At the r2SCAN+rVV10 level, Bi3DyCa3 (space group Cc) shows a nearest-neighbour Dy–Bi distance of 3.12 Å and a nearest-neighbour Ca–Bi distance of 3.17 Å.

According to r2SCAN, Sc4YSi4 (space group P2_12_12_1) has a distance between nearest silicon atoms of 2.46 Å, a nearest-neighbour Sc–Si distance of 2.70 Å and a nearest-neighbour Y–Si distance of 2.90 Å.

According to r2SCAN, perovskite TaThN3 has a nearest-neighbour Ta–N distance of 2.02 Å and a nearest-neighbour Th–N distance of 2.86 Å.

According to r2SCAN+U, Fe2O7C2 (space group P2_1/c) has a nearest-neighbour C–O distance of 1.28 Å and a nearest-neighbour Fe–O distance of 1.77 Å.

According to r2SCAN, Nb9O25As (space group C2) has a nearest-neighbour As–O distance of 1.68 Å and a nearest-neighbour Nb–O distance of 1.79 Å.

At the r2SCAN+rVV10 level, SnBaAs2 (space group I-42d) shows a nearest-neighbour Sn–As distance of 2.59 Å and a nearest-neighbour Ba–As distance of 3.29 Å.

At the r2SCAN level, Zr5CP3 (space group P6_3/mcm) shows a nearest-neighbour Zr–C distance of 2.32 Å and a nearest-neighbour Zr–P distance of 2.71 Å.

According to r2SCAN, K3ReH6 (space group Fm-3m) has a nearest-neighbour Re–H distance of 1.77 Å and a nearest-neighbour K–H distance of 2.50 Å.

According to r2SCAN+rVV10, Y8PTe3Se3 (space group R-3m) has a nearest-neighbour Y–P distance of 2.75 Å, a nearest-neighbour Y–Se distance of 2.81 Å and a nearest-neighbour Y–Te distance of 3.06 Å.

At the r2SCAN level, Sr2TeF2 (space group I4/mmm) shows a nearest-neighbour Sr–F distance of 2.49 Å and a nearest-neighbour Sr–Te distance of 3.52 Å.

At the r2SCAN level, Ag5S2F (space group Cm) shows a nearest-neighbour Ag–F distance of 2.36 Å and a nearest-neighbour Ag–S distance of 2.46 Å.

At the r2SCAN level, NbMo2 (space group I4/mmm) shows a distance between nearest molybdenum atoms of 2.73 Å and a nearest-neighbour Nb–Mo distance of 2.79 Å.